DFT results

Task: estimate the r²SCAN result for ScNiSn2 (space group Cmcm).
Answer: L* 77, a* value 0.00, CIELAB yellow-blue coordinate b* -2 and chroma C* 2

Task: estimate the r²SCAN+rVV10 result for K6MgBr8 (space group Fm-3m).
Answer: volume 35.9 Å3/atom

Q: What does r²SCAN give for normal spinel Mg2SnO4?
A: The formation energy per atom is -2.47 eV atom⁻¹.

Q: What does r²SCAN+rVV10 give for Fr3Sb2Br9 (space group P-3m1)?
A: The calculated band gap is 2.05 eV.

Q: What does r²SCAN+rVV10 give for LaPuBr5 (space group P21/m)?
A: The depth of the other spin channel's band edge below the valence band maximum is 3.01 eV and the E_CBM(opposite spin) − E_CBM is 0.42 eV.

Task: estimate the r²SCAN result for Ca3IrSn3 (space group C2/m).
Answer: ⟨q_Bader⟩(Ca) 1.38 e, ⟨q_Bader⟩(Ir) -1.66 e and ⟨q_Bader⟩(Sn) -0.82 e

Q: What does r²SCAN give for VCr2 (space group I4/mmm)?
A: The absorption cross section per particle volume (C_abs/V) for a small sphere immersed in water, 400 to 700 nm is 7.0 μm²/μm³ and the absorption cross section per particle volume (C_abs/V) for a small sphere immersed in water, 700 to 1350 nm is 5.2 μm²/μm³.

Q: What does r²SCAN+rVV10 give for La5AsSe4 (space group I4/mmm) (remark: metallic, and in good metals electrons carry most of the heat)?
A: The ratio of bulk modulus to shear modulus is 1.97, the speed of sound (longitudinal) is 4.45 km s⁻¹, the transverse acoustic velocity is 2.45 km s⁻¹, the average sound velocity is 2.73 km s⁻¹, the Debye temperature θ_D is 267 K and the minimum lattice thermal conductivity is 0.56 W m⁻¹ K⁻¹.